When In3NbTe4 (No. 217) is calculated with HSE, the calculated band gap is 1.50 eV.
We ran r2SCAN+D4 on Ge3Mo4Se11 (No. 143) and found that its calculated band gap is 1.04 eV.
When CaCu3As2 (No. 166) is calculated with HSE06+D3, the calculated band gap is 0.00 eV.
When CaSiF6 (No. 148) is calculated with r2SCAN0, the calculated band gap is 11.52 eV.
We ran r2SCAN+rVV10 on SrCdSb2 (No. 44) and found that its calculated band gap is 0.00 eV.
We ran HSE on TlLuSe2 (No. 194) and found that its calculated band gap is 1.36 eV.
We ran DD-r2SCANH on Si9O16(OH)4 (No. 5) and found that its calculated band gap is 10.53 eV.
When Al5CrO6(OH)6 (Pm) is calculated with r2SCAN+U, the calculated band gap is 4.06 eV.
When Pd4In3Ga (No. 221) is calculated with r²SCAN, the calculated band gap is 0.00 eV.
We ran r²SCAN on Li2Pd2O3 (P-1) and found that its calculated band gap is 0.84 eV.
We ran r2SCAN+U on α-PbO2-type MnF2 and found that its calculated band gap is 3.71 eV. When MnF2 (phase not stated) is measured, the band gap is 9.9 eV (polymorph uncertain).
We ran r²SCAN on BaCdSi (No. 194) and found that its calculated band gap is 0.00 eV.